Task: estimate the transition-state theory on optB88-vdW//r²SCAN+rVV10 (no better than guessing on published processes) result for the initial uptake of tris(tert-butoxy)(hydroxy)silane with no inhibitor on clean Cu(111) surface versus an a-SiO2 surface with 4.1 OH groups per nm² (precursor at 10 Pa) (remark: r2SCAN+rVV10 missed its lab check on sticking probabilities; first steps on ideal surfaces, not a film's selectivity; one patch of a glass that a learned potential made; the limits are for a further step that takes 1 s or no time; the slab has a lower form; this approach missed its lab check on selectivity).
Answer: lower bound on log10(r_uptake on Cu(111) / r_uptake on SiO2) at 250 °C -2.3, lower bound on log10(r_uptake on Cu(111) / r_uptake on SiO2) at 350 °C 0.0, upper limit of the log10 uptake-rate ratio Cu(111)/SiO2 at 250 °C 1.6 and upper limit of the log10 uptake-rate ratio Cu(111)/SiO2 at 350 °C 1.8